Computed values

With PBEsol, we obtain for MgZr3N (space group Pm-3m) a density of electronic states g(E) within roughly 0.2 eV on either side of the Fermi level of 0.473 states/eV per atom, a G_H of 74.86 GPa, an E_Hill of 189.7 GPa, an elastic constant C11 of 241.3 GPa, an elastic constant C12 of 83.08 GPa and an elastic constant C44 of 72.16 GPa.

Calculations on WPtAg (space group P4/nmm) ((001)-plane biaxial strain: +2.4%, cell clamped out of plane) with HSEsol yield a density of electronic states g(E) within roughly 0.2 eV on either side of the Fermi level of 0.335 states/eV per atom, a strain energy of 27.72 meV atom⁻¹ and a mean biaxial stress (tension positive) of 11.26 GPa.

Calculations on Sc2HfInC (space group P4/mmm) (ε_[110] = +0.5%, uniaxial) with PBEsol yield a density of electronic states g(E) within roughly 0.2 eV on either side of the Fermi level of 0.408 states/eV per atom, a strain energy of 0.297 meV atom⁻¹ and a uniaxial stress (+ tensile, − compressive) of 1.039 GPa.

Calculations on MnNiPdSe6 (space group P312) with MS2 (remark: not the ground state) yield a density of electronic states g(E) within roughly 0.2 eV on either side of the Fermi level of 0.298 states/eV per atom, a spin polarization near the Fermi level of 16.72 % and a largest atomic spin magnetic moment of 2.991 Bohr magnetons.